DFT (r2SCAN) gives LaP2RhRu (I-4m2, No. 119) a calculated energy gap of 0.00 eV. r2SCAN+rVV10 predicts that ordered K2.5Li0.5Bi (P63/mmc, No. 194) has a calculated energy gap of 0.43 eV. hybrid DFT (HSE06) predicts that MnO6Sr2Ta (P21/c, No. 14) has a calculated energy gap of 2.47 eV. r2SCAN+rVV10 gives Tl2TiI4Cl2 (C2/m) a calculated energy gap of 1.03 eV. hybrid DFT (HSE06) gives Eu3US6 (R-3) a calculated energy gap of 0.00 eV. hybrid DFT (HSE06) gives K2Sc2UTe6 (C2/m) a calculated energy gap of 1.55 eV. hybrid DFT (HSE06) predicts that alpha-GeLi2S4Zn has a calculated energy gap of 3.90 eV. Measurements on GeLi2S4Zn (β, monoclinic, Pc) find a band gap of 3.49 eV. hybrid DFT (HSE06) predicts that CsCoCl3·2H2O (Pcca, No. 54) has a calculated energy gap of 4.67 eV.